Calculated properties

HSE06 predicts that beta-O3W in No. 60 (uniaxially strained by +2.4% along [001]) (remark: doubtful) has an electron effective mass of 0.41 mₑ. Experimentally, unstrained O3W (P21/c) has an electron mass of 0.9 m_e (298 K, approximate value).